Computed values

Task: estimate the r2SCAN+rVV10 result for monoclinic Ca(N3)2·2H2O (#14).
Answer: oxygen 2p occupation number per atom 5.1, VBM-referenced center of mass of the occupied O 2p partial DOS -4.83 eV, nitrogen 2p occupation number per atom 3.3, VBM-referenced center of mass of the occupied N 2p partial DOS -4.31 eV, hydrogen 1s occupation number per atom 0.4 and VBM-referenced center of mass of the occupied H 1s partial DOS -8.01 eV